Calculated properties

At the HSE level, DyUO₄ (Fd3̄m) (remark: 4f levels left out) shows a calculated band gap of 2.49 eV.